Simulation summary

orthorhombic Nb3VMo3Ru (Pmmm, orthorhombic), NSP calculation; DFT (r2SCAN); ΔHf: -0.2 eV atom⁻¹
triclinic ZnFe2V3O11 (P-1, triclinic); r²SCAN+U; ΔHf: -2.1 eV atom⁻¹